First-principles data

* CaEuCd2Pb2 (P3m1): r2SCAN sizes of spin moments (with spin-orbit coupling, Eu) 6.89 μB
* FrPt(SO4)2 (P-1): r2SCAN sizes of spin moments (with spin-orbit coupling, Pt) 0.31 μB